1. RhCo (R-3m), (11-20) surface, 7.9 Å film: CHGNet 0.3.0 (machine-learned potential) γ<sub>surf</sub> 1.72 J m-2
2. (11-20) Cd<sub>2</sub>PCl surface (R3m), 4.3 Å film: MACE-MPA-0 (machine-learned potential) γ<sub>surf</sub> 0.14 J m-2
3. (10-10) InAl<sub>5</sub>Sb<sub>6</sub> surface (P31m), 13.1 Å film: r²SCAN (remark: doubtful: it includes the strain energy of another functional's geometry) γ<sub>surf</sub> 0.57 J m-2
4. (10-10) hcp Ni surface (P6<sub>3</sub>/mmc), 4.2 Å film: EAM (force field) γ<sub>surf</sub> 1.76 J m-2; vs experimental value: Ni (Fm-3m): mean surface energy 2.3 J/m²
5. (100) MoSi2-type PdZr<sub>2</sub> surface, 6.6 Å film: r²SCAN (remark: doubtful: it includes the strain energy of another functional's geometry) γ<sub>surf</sub> 1.95 J m-2
6. (11-20) AlGa<sub>2</sub>AsSb<sub>2</sub> surface (P3m1), 8.6 Å film: revPBE (remark: doubtful: it includes the strain energy of another functional's geometry) γ<sub>surf</sub> 0.41 J m-2
7. (100) RuWO<sub>4</sub> surface (Cmmm), 13.6 Å film: PET-OMAD-S (machine-learned potential) γ<sub>surf</sub> 1.41 J m-2
8. MgYAg (P-62m), (10-10) surface, 19.6 Å film: r2SCAN+SOC (remark: doubtful: it includes the strain energy of another functional's geometry) γ<sub>surf</sub> 1.24 J m-2
9. (11-20) Si<sub>2</sub>CGe surface (R3m), 8.4 Å film: GGA-PBEsol γ<sub>surf</sub> 0.63 J m-2
10. rock-salt HfN (Fm-3m), (001) surface, 9.0 Å film: PET-MAD-S 1.6 (machine-learned potential) γ<sub>surf</sub> 1.42 J m-2
11. (110) PbInTe<sub>2</sub> surface (P4/mmm), 6.3 Å film: GGA-PBEsol γ<sub>surf</sub> 0.19 J m-2
12. (010) NbTaO<sub>5</sub> surface (P2<sub>1</sub>/m), 3.8 Å film: GGA-PBE (remark: doubtful: it includes the strain energy of another functional's geometry) γ<sub>surf</sub> 0.50 J m-2
13. (0001) AuMg<sub>3</sub> surface (P6<sub>3</sub>/mmc), 12.9 Å film: DFT-LDA (remark: doubtful: it includes the strain energy of another functional's geometry) γ<sub>surf</sub> 1.11 J m-2
14. (001) C49-TiSi<sub>2</sub> surface, 8.9 Å film: GGA-PBE (remark: doubtful: it includes the strain energy of another functional's geometry) γ<sub>surf</sub> 1.55 J m-2
15. LiPd2Sn (Fm-3m), (110) surface, 4.5 Å film: RPBE (remark: doubtful: it includes the strain energy of another functional's geometry) γ<sub>surf</sub> 0.75 J m-2
16. (010) ordered Hf<sub>0.25</sub>Ti<sub>0.75</sub>N surface (C2/m), 6.1 Å film: MACE-MPA-0 (machine-learned potential) γ<sub>surf</sub> 2.56 J m-2
17. (111) Ru<sub>3</sub>Sb surface (Pm-3m), 9.0 Å film: GGA-PBE (remark: doubtful: it includes the strain energy of another functional's geometry) γ<sub>surf</sub> 1.05 J m-2
18. (100) Ga<sub>3</sub>As<sub>2</sub>Sb surface (I-4m2), 4.2 Å film: GGA-PBE γ<sub>surf</sub> 0.40 J m-2
19. (11-20) HgCd<sub>2</sub>S<sub>2</sub>Se surface (P3m1), 4.3 Å film: BLYP (remark: doubtful: it includes the strain energy of another functional's geometry) γ<sub>surf</sub> 0.21 J m-2
20. (11-20) AlCu<sub>2</sub>Ni surface (R-3m), 5.2 Å film: GGA-PBEsol γ<sub>surf</sub> 1.68 J m-2
21. (10-10) L11 CuNi surface, 5.0 Å film: GGA-PBEsol γ<sub>surf</sub> 2.36 J m-2
22. (0001) α-Co surface (P6<sub>3</sub>/mmc), 9.9 Å film: GGA-PBE (remark: doubtful: it includes the strain energy of another functional's geometry) γ<sub>surf</sub> 2.14 J m-2; vs experimental value: Co (β (HCP), P63/mmc): mean surface energy 2.1 J/m²
23. (11-20) CuPt-ordered InAs<sub>0.5</sub>Sb<sub>0.5</sub> surface, 4.5 Å film: GGA-PBE γ<sub>surf</sub> 0.30 J m-2
24. Sn2AuCoHf2 (11-20) surface (R3m), 6.6 Å slab: GGA-PBEsol γ<sub>surf</sub> 1.88 J m-2